Simulation summary

* an NbOI2-type monolayer of ZrOF2, relaxed from a polar start: r²SCAN+rVV10 (remark: it has no polar well; another form is lower than the polar one) lattice constant along the metal-oxygen chain axis 3.953 Å, lattice constant along the halogen-bridged axis 6.728 Å, metal dimerization (long minus short metal-metal distance across the halogen bridges) 0.000 Å